Simulation summary

KFeTiSe3 (space group P21/m) by r²SCAN -> average Bader volume of K 21.2 Å^3, average Bader volume of Fe 12.9 Å^3, average Bader volume of Ti 10.4 Å^3, average Bader volume of Se 32.6 Å^3